First-principles data

We ran GGA-PBEsol on a (0001)-oriented slab of Ni (nickel) (about 10 Å thick, with Cu for the outermost Ni) and found that its calculated band gap is 0.00 eV.
When a tin substitutional on antimony (Sn_Sb) in As2 In3 Sb1 (space group I-4m2, No. 119) (1 in 5) is calculated with r²SCAN, the lattice constant a is 4.415 Å, the lattice constant c is 18.85 Å, the average of the 4 shortest interatomic distances from the doping site is 2.758 Å and the lattice volume change on a per-atom basis is -0.404 %.
When a (110)-oriented slab of AlAs (aluminum arsenide) (about 12 Å thick, with Sb for the outermost As) is calculated with PBE0@PBE, the ionization potential (IP) is 5.45 eV.
We ran WC on a zirconium substitutional on titanium (Zr_Ti) in TiSb2 (titanium diantimonide) (space group I4/mcm, No. 140) (1 in 8) and found that its N(E) within ~0.4 eV of EF is 0.426 states/eV per atom.
When a gallium substitutional on cadmium (Ga_Cd) (site 1 of 3) in Cd1 S1 Se1 Zn1 (space group P3m1, No. 156) (1 in 9) is calculated with SevenNet-l3i5 (machine-learned potential), the substitution energy is -0.03 eV.
When a (110) slab of B1 indium phosphide (5.9 Å film) is calculated with GGA-PBE, the ⟨dNN⟩ is 2.710 Å, the slab thickness d between the centres of the outermost atoms is 3.814 Å and the minimum atomic pair distance r_min is 2.689 Å.
When CaSb2 (calcium diantimonide) (space group Cmcm, No. 63) is calculated with GGA-PBEsol, the lattice constant a is 4.581 Å, the unit-cell edge length b is 16.66 Å and the lattice constant c is 4.269 Å.
We ran GGA-PBEsol on a neutral oxygen vacancy (V_O) (site 3 of 4) in As2 Mg1 O8 Si1 (space group Amm2, No. 38) (24-atom cell) and found that its calculated maximum gap around the Fermi energy is 2.160 eV and its calculated E_LUMO − E_HOMO is 2.160 eV.